First-principles data

Compound & Method & Remark & Result \\
\hline
amorphous Hf61Ba39 oxynitride with 44% N & r²SCAN+rVV10 & a learned potential made the glass & c$_{v}$ (harmonic, 100 K) 0.133 kJ/(kg K); c$_{v}$ (harmonic, 150 K) 0.179 kJ/(kg K); c$_{v}$ (harmonic, 200 K) 0.213 kJ/(kg K); c$_{v}$ (harmonic, 250 K) 0.237 kJ/(kg K); c$_{v}$ (harmonic, 300 K) 0.255 kJ/(kg K); c$_{v}$ (harmonic, 400 K) 0.277 kJ/(kg K) \\
a-Si$_{0.62}$P$_{0.2}$Zn$_{0.18}$O$_{1.92}$ & r²SCAN+rVV10 & a learned potential made the glass & c$_{v}$ (harmonic, 100 K) 0.265 kJ/(kg K); c$_{v}$ (harmonic, 150 K) 0.398 kJ/(kg K); c$_{v}$ (harmonic, 200 K) 0.509 kJ/(kg K); c$_{v}$ (harmonic, 250 K) 0.600 kJ/(kg K); c$_{v}$ (harmonic, 300 K) 0.677 kJ/(kg K); c$_{v}$ (harmonic, 400 K) 0.793 kJ/(kg K) \\
amorphous silicon yttrium magnesium aluminum oxynitride (Si$_{0.52}$Y$_{0.21}$Mg$_{0.17}$Al$_{0.1}$O$_{1.218}$N$_{0.305}$) & r²SCAN+rVV10 & a learned potential made the glass & c$_{v}$ (harmonic, 100 K) 0.223 kJ/(kg K); c$_{v}$ (harmonic, 150 K) 0.361 kJ/(kg K); c$_{v}$ (harmonic, 200 K) 0.474 kJ/(kg K); c$_{v}$ (harmonic, 250 K) 0.566 kJ/(kg K); c$_{v}$ (harmonic, 300 K) 0.639 kJ/(kg K); c$_{v}$ (harmonic, 400 K) 0.745 kJ/(kg K) \\
a-SnInGaO$_{x}$ (Sn:In:Ga = 48:30:22) & r²SCAN+rVV10 & a learned potential made the glass & c$_{v}$ (harmonic, 500 K) 0.454 kJ/(kg K); c$_{v}$ (harmonic, 600 K) 0.469 kJ/(kg K) \\
an amorphous solid of 4.7% H, 51.9% N, 43.4% Si by atoms, at 2.8 g/cm³ & r²SCAN+rVV10 & a learned potential made the glass & c$_{v}$ (harmonic, 500 K) 0.986 kJ/(kg K); c$_{v}$ (harmonic, 600 K) 1.06 kJ/(kg K) \\
amorphous C95Si5 at 3.450 g/cm³ & r²SCAN+rVV10 & a learned potential made the glass; the glass is under strong stress & c$_{v}$ (harmonic, 100 K) 0.0486 kJ/(kg K); c$_{v}$ (harmonic, 150 K) 0.143 kJ/(kg K); c$_{v}$ (harmonic, 200 K) 0.276 kJ/(kg K); c$_{v}$ (harmonic, 250 K) 0.433 kJ/(kg K); c$_{v}$ (harmonic, 300 K) 0.597 kJ/(kg K); c$_{v}$ (harmonic, 400 K) 0.898 kJ/(kg K) \\
amorphous Fe$_{0.74}$Si$_{0.16}$Ta$_{0.1}$ alloy & r²SCAN & a learned potential made the glass & c$_{v}$ (harmonic, 500 K) 0.376 kJ/(kg K); c$_{v}$ (harmonic, 600 K) 0.381 kJ/(kg K) \\
a-Se$_{0.64}$Sb$_{0.17}$Te$_{0.1}$Ge$_{0.09}$ & r²SCAN+rVV10 & a learned potential made the glass & c$_{v}$ (harmonic, 500 K) 0.271 kJ/(kg K); c$_{v}$ (harmonic, 600 K) 0.273 kJ/(kg K) \\
a-S$_{0.73}$Te$_{0.2}$As$_{0.07}$ & r²SCAN+rVV10 & a learned potential made the glass & c$_{v}$ (harmonic, 500 K) 0.443 kJ/(kg K); c$_{v}$ (harmonic, 600 K) 0.448 kJ/(kg K) \\
a-Zn$_{0.36}$Ga$_{0.33}$W$_{0.17}$In$_{0.14}$O$_{1.57}$ & r²SCAN+rVV10 & a learned potential made the glass & c$_{v}$ (harmonic, 500 K) 0.480 kJ/(kg K); c$_{v}$ (harmonic, 600 K) 0.496 kJ/(kg K) \\
a-Ge$_{0.5}$S$_{0.3}$Si$_{0.11}$Sn$_{0.09}$ & r²SCAN+rVV10 & a learned potential made the glass & c$_{v}$ (harmonic, 500 K) 0.402 kJ/(kg K); c$_{v}$ (harmonic, 600 K) 0.407 kJ/(kg K) \\
amorphous Ti50Zr36Si14 oxide & r²SCAN+rVV10 & a learned potential made the glass & c$_{v}$ (harmonic, 500 K) 0.702 kJ/(kg K); c$_{v}$ (harmonic, 600 K) 0.730 kJ/(kg K) \\
amorphous Si43N27C21H9 at 2.811 g/cm³ & r²SCAN+rVV10 & a learned potential made the glass & c$_{v}$ (harmonic, 500 K) 1.03 kJ/(kg K); c$_{v}$ (harmonic, 600 K) 1.10 kJ/(kg K) \\
amorphous hafnium zirconium oxynitride (Hf$_{0.8}$Zr$_{0.2}$O$_{0.8}$N$_{0.8}$) & r²SCAN+rVV10 & a learned potential made the glass & c$_{v}$ (harmonic, 500 K) 0.313 kJ/(kg K); c$_{v}$ (harmonic, 600 K) 0.323 kJ/(kg K) \\
amorphous B49Si40P11 oxide & r²SCAN+rVV10 & a learned potential made the glass & c$_{v}$ (harmonic, 500 K) 1.06 kJ/(kg K); c$_{v}$ (harmonic, 600 K) 1.15 kJ/(kg K) \\
a-Te$_{0.76}$As$_{0.1}$Se$_{0.08}$Ge$_{0.06}$ & r²SCAN+rVV10 & a learned potential made the glass & c$_{v}$ (harmonic, 100 K) 0.177 kJ/(kg K); c$_{v}$ (harmonic, 150 K) 0.196 kJ/(kg K); c$_{v}$ (harmonic, 200 K) 0.204 kJ/(kg K); c$_{v}$ (harmonic, 250 K) 0.208 kJ/(kg K); c$_{v}$ (harmonic, 300 K) 0.211 kJ/(kg K); c$_{v}$ (harmonic, 400 K) 0.213 kJ/(kg K) \\